According to DFT (LDA), monoclinic PtPdSi₂ [P2₁/m] has a density of states N(E) averaged over approximately EF ± 0.2 eV of 0.245 states/eV per atom.